First-principles data

ordered Na0.4Li0.6BO2 in P2_1/c
functional: DFT-HSE06
calculated minimum direct band gap: 7.09 eV

BeSiO3 in P4122
functional: DD-r2SCANH
calculated band-gap energy: 9.60 eV

Li3CrF6 in P2_1/c
functional: r2SCAN+rVV10
mean atomic volume: 9.4 Å³ per atom

YMgAl in Imma
functional: DFT-r2SCAN
mean atomic volume: 22.7 Å³ per atom

ordered K1.5Li0.5Ti2O5 in Cm
functional: r2SCAN+rVV10
net spin moment: 0.00 μB/atom

Rb2KWO3F3 in Fmm2
functional: DFT-r2SCAN
net spin moment: 0.00 μB/atom

EuBeSiO4 in P6_3
functional: DFT-r2SCAN
remark: the magnetic order is undecided
net spin moment: 1.00 μB/atom

Y2Hf3Os2Ir3 in P4/mmm
functional: DFT-PBE
decomposition energy ΔE_d (compound minus competing phases): 8 meV atom⁻¹

TcAl2 in I4/mmm
functional: DFT-r2SCAN
D_calc: 5.87 g/cm³
decomposition energy ΔE_d (compound minus competing phases): 68 meV atom⁻¹
cohesive energy E_c: 4.93 eV per atom
density of states at the Fermi energy: 0.66 per eV per atom

Zr3Co9CuSi6 in P6/mmm, spin polarization neglected
functional: DFT-r2SCAN
D_calc: 7.33 g/cm³
cohesive energy E_c: 5.29 eV per atom
density of states at the Fermi energy: 0.67 per eV per atom

KTl5S3 in Cm
functional: DFT-r2SCAN
net spin moment: 0.00 μB/atom

AgNbI6 in C222_1
functional: DFT-HSE06
calculated minimum direct band gap: 1.09 eV

KPdCrF6 in C2
functional: r2SCAN+U
mean atomic volume: 16.0 Å³ per atom

Mg2Ni5In3 in R-3m
functional: DFT-r2SCAN
calculated band-gap energy: 0.00 eV

BiCmBr6 in R-3
functional: r2SCAN+rVV10
calculated minimum direct band gap: 3.25 eV

K2AuSb in Cmcm
functional: HSEsol
mean atomic volume: 33.2 Å³ per atom

Cs3Zn4Sb5O18 in C2/m
functional: r2SCAN+rVV10
calculated band-gap energy: 2.14 eV

CsMnAu4Zn3 in Cm
functional: DFT-r2SCAN
E_form: -0.27 eV per atom

FeBrCl2 in Pnnm
functional: r2SCAN+rVV10
maximum local moment m_max: 3.85 μ_B
magnetization: 0.00 T
energy gain of the FM state over the most stable alternative spin configuration: -119 meV per magnetic atom

CoF4 in I4_1md
functional: r2SCAN+U
D_calc: 4.12 g/cm³

SrBeI4 in P4/nbm
functional: r2SCAN+rVV10
E_form: -1.26 eV per atom

K2RhS2 in Immm
functional: DFT-HSE06
E_form: -0.96 eV per atom

KTb2NiO5 in Pnma
functional: r2SCAN+U
mean atomic volume: 13.3 Å³ per atom

BaPtSn3 in I4mm
functional: DFT-r2SCAN
D_calc: 8.42 g/cm³
decomposition energy ΔE_d (compound minus competing phases): -64 meV atom⁻¹
cohesive energy E_c: 4.23 eV per atom
density of states at the Fermi energy: 0.34 per eV per atom